DFT results

α-cristobalite SiO2(101) slab with single (Q3) silanols at a coverage of 4.9 nm⁻², O atom (bonded to C and Ti; one of 4 alike) of intact adsorbed Ti(OEt)4, adsorbed at a surface density of 0.61 × 10¹⁴ per cm²; HSE06 ΔSCF on r2SCAN+rVV10 geometries (remark: its lab check passed, but had no case like this); O 1s BE (vs. E_vac of the adsorbate-free surface, one-point calibration to experiment): 536.62 eV; O 1s BE shift from the substrate signal: -1.33 eV